| Crystal | System | Theory | Ionisation energy [eV] |
|---|---|---|---|
| Hf3S4Se2 | free-standing 2D crystal | GGA-PBE | 6.0 |